DFT results

r2SCAN meta-GGA run on •Si≡O_3 centre near the Si(001)/SiO₂ interface (model 2), 2.6 Å into the amorphous SiO2 from interface 1, total charge 0, reaction: Si-H + H2O → Si-OH + H2 (remark: one path at one site in one model; the products have a lower arrangement; not checked against measurements) finished: ΔE of the final state (reference: passivated site alone at q = 0 and free H₂O) = -1.07 eV
r2SCAN meta-GGA run on threefold-coordinated Ge atom with one dangling bond and three Ge neighbours, near the interface between GeO₂ and Ge(001), 0.9 Å into the Ge from interface 1, total charge 0, reaction: Ge-H + H2O → Ge-OH + H2 (remark: one path at one site in one model; the products have a lower arrangement; not checked against measurements) finished: ΔE of the final state (reference: passivated site alone at q = 0 and free H₂O) = 0.85 eV